Computed values

* GeH(OH)3···H2O precursor complex on the gas-phase protolysis pathway to Ge(OH)4 + H2, multiplicity: singlet: ωB97M-V//ωB97X-D3(BJ) (remark: not checked against measurements) enthalpy at 298 K with respect to the infinitely separated reactants -32.1 kJ/mol
* the reactant complex of the gas-phase abstraction Cu(P(CH3)3)Cp + CH3 → Cu(P(CH2)(CH3)2)Cp + CH4, doublet: r2SCAN-D4//ωB97X-D3(BJ) (remark: not checked against measurements) enthalpy at 298 K with respect to the infinitely separated reactants -5.5 kJ/mol
* the reactant complex of the gas-phase oxidative addition IrH(PF3)3 + HI → IrH2I(PF3)3, singlet: PW6B95-D3(BJ)//ωB97X-D3(BJ) (remark: not checked against measurements) enthalpy at 298 K with respect to the infinitely separated reactants -45.1 kJ/mol
* Hf(CH3O)(OH)3···H2O precursor complex on the gas-phase protolysis pathway to Hf(OH)4 + CH3OH, multiplicity: singlet: ωB97M-V//ωB97X-D3(BJ) (remark: not checked against measurements) enthalpy at 298 K with respect to the infinitely separated reactants -50.3 kJ/mol